Computed values

compound  space group  case  theory  remark  result
hexagonal Sc₆Ta₃C₈Br  P6₃/mmc  -  r2SCAN meta-GGA  -  formation energy per atom -0.87 eV/atom
tetragonal VO(AsO₄)  P4/n  (001) face, slab: large  the study of adsorption in HSE06+D4 (starting from r2SCAN's structures)  -  HSE06+D4 adsorption energy of hydrogen -0.75 eV
tetragonal DyRh₂B₂(103) surface  I4/mmm  -  r2SCAN meta-GGA  -  E_vac − E_F 3.95 eV
orthorhombic Be₂Al₃As₃Te₂(010) surface  Imm2  -  r2SCAN meta-GGA  on (010), N next to Be, H to As  activation barrier E_a for NH₃(ads) dissociation calculated with the r2SCAN functional 1.82 eV; dissociative adsorption barrier of gas-phase NH₃ (r2SCAN) 0.35 eV; E_ads(dissociated NH₃, adjacent fragments, r2SCAN) 0.21 eV; transition-state (TS) energy for NH₃ splitting at the r2SCAN level 0.35 eV
monoclinic CsGaSb₄Si₂Se₁₂  Cc  -  the study of doping limits (r2SCAN+rVV10, against HSE06's band edges)  -  n-type doping limit (E_CBM − E_F) 0.84 eV; E_pin(p-type) − E_VBM 1.07 eV; lesser of the p-type doping limit above E_V and the n-type doping limit below E_C 0.84 eV
rhombohedral Y₂ReIr₃(022̄1) surface  R3̄m  -  r2SCAN meta-GGA  -  E_vac − E_F 3.88 eV
B2 RuSi  -  -  r2SCAN, for its lowest face  -  surface energy 1.68 J m-2; work function 4.97 eV
ScSb2Te2  R-3m  interstitial H  r2SCAN+rVV10  -  binding energy (BE) of one additional H atom -0.50 eV; relaxation volume of one H interstitial 17.2 Å3; net spin moment change of the simulation cell after inserting one hydrogen atom 0.00 μB